amorphous phase of In-Ga-Zn-O with 1:3:2 cation stoichiometry, O atom (bonded to 2 In and 1 Zn; 2.97 Å from the defect) at an O vacancy (charge 0; the missing O was bonded to 2 Ga and 1 Zn; nearest metals Ga at 1.5 Å, Ga at 1.8 Å, Zn at 2.7 Å, Ga at 3.4 Å and Zn at 3.5 Å) by HSE06 on r2SCAN geometries (remark: such values missed their lab check; a learned potential made the glass) → ¹⁷O C_Q 4.57 MHz
reaction Ru(EtCp)2* → Ru(EtCp)* + (EtCp)* on Ru(0001) precovered with 0.6 (EtCp) per nm², simulation cell of 1.59 nm² in the surface plane by harmonic transition-state theory on rev-vdW-DF2 (remark: this method missed its lab check on clean surfaces' barriers; any barrier to entering the layer is left out; DFT didn't follow the whole path; may be too fast, as any rise to the separated fragments isn't counted) → log10(reaction probability per collision from the gas) at 300 °C, site blocking by the layer ignored -4.5
interstitial H near the interface of Al2O3 on Si(001), 0.2 Å into the Si from interface 2, the lower (001) face of Si against Al2O3, bonded to 1 O at charge +1, bonded to 1 Si at charge -1 by r²SCAN (remark: one site in one model; a metastable level in HSE06; not converged with the cell's size; its depth differs with its charge; the same calculation in HSE06 missed its lab check) → ε(+1/0) − E_VBM, Si 0.56 eV
Pt [Fm-3m], Al on Pt's site by PBEsol (remark: this method missed its lab check) → V_rel -1.7 Å3, dE_f/dε for biaxial strain in the (111) plane, tension positive 23 meV/%, strain derivative of the defect formation energy under uniaxial tension along [100] 5 meV/%
an isolated pair of neutral Si and Ar atoms, lowest electronic state found, relative to the separate atoms by scalar-relativistic ωB97M-V (remark: not checked against measurements) → E_int at R = 1.6 Å 6.888 eV, E_int at R = 1.8 Å 3.189 eV, E_int at R = 2 Å 1.499 eV, E_int at R = 2.2 Å 0.686 eV, E_int at R = 2.4 Å 0.284 eV, E_int at R = 2.6 Å 0.090 eV
intermediate of the gas-phase ligand exchange Rh(acac)3 + BH3 → RhH(acac)2 + BH2OC(CH3)(CHC(CH3)(O)), singlet, with both the old and the new bonds; acac: acetylacetonate by PBE0-D3(BJ)//ωB97X-D3(BJ) (remark: not checked against measurements) → 298 K enthalpy referenced to the isolated reactants -88.7 kJ/mol
β-Si₃N₄(0001) surface with 6.0 NH₂ and 6.0 NH groups per nm², surface N atom (bonded to H and Si, and to Hf of the adsorbate; accepting an H bond from N; 0.1 Å above the adsorbate-free surface's top heavy atom) beside the adsorbed product of the step N-H* + Hf(NEtMe)4 → N-Hf(NEtMe)3* + HNEtMe, adsorbed at an areal density of 0.67/nm² by PBEsol ΔSCF on r2SCAN+rVV10 geometries (remark: its lab check passed, but had no case like this; the product may have lower forms) → N 1s core ionization energy (relative to the vacuum level of the surface with no adsorbate, calibrated using one experimental peak) 400.41 eV, N 1s core-level shift with respect to the substrate line -0.14 eV
TiN(111), with a full layer of NH in the places of the next N, band of the N-H stretch of NH bonded to three Ti (12 modes per cell), lateral cell size 0.9 nm² by r2SCAN+rVV10 (remark: such values missed their lab check in r2SCAN+rVV10; an idealized termination) → harmonic freq. (intensity-weighted avg.) 3488 cm^-1, anharmonic vibrational frequency in the Morse approximation 3321 cm^-1, harmonic band position after H → D exchange 2551 cm^-1